DFT results

We ran HSE06 on Si-site Li (LiSi) in 4H-carborundum (substitutional site 2a, coordination number 4 with C ligands, mean bond length at the site 1.88 Å) and found that its nearest-neighbor Li-C distance (charge state +1) is 2.09 Å, its displacement of Li from the lattice site in charge state +1 is 0.07 Å, its nearest-neighbor Li-C distance (charge state 0) is 2.08 Å, its displacement of Li from the lattice site in charge state 0 is 0.06 Å, its nearest-neighbor Li-C distance (charge state -1) is 1.95 Å and its displacement of Li from the lattice site in charge state -1 is 0.12 Å.